1. GaAl6P6As (R3m): GGA-PBEsol frequency of the lowest Γ-point optical mode (negative values denote imaginary frequencies) 46.19 cm⁻¹